{"formula": "GaAl5PAs5", "sg": "P3m1, #156", "xc": "PBEsol", "bulk elastic modulus [GPa]": 74}
{"formula": "Ga", "sg": "Cmcm", "case": "at 9 GPa", "xc": "LDA+SOC", "mean density of states in a window of roughly ±0.2 eV centred on EF [states/eV per atom]": 0.326, "average electron speed at the Fermi level [10⁵ m/s]": 14.20}
{"formula": "Gd2O2Se", "sg": "P-3m1, #164", "xc": "PBEsol", "net magnetic moment μ [μ_B/atom]": 2.80}
{"formula": "SrCaMgPSb", "sg": "Cmc2_1, #36", "case": "in the SrCaMgAsSb lattice", "xc": "rVV10", "theoretical E_gap [eV]": 0.93}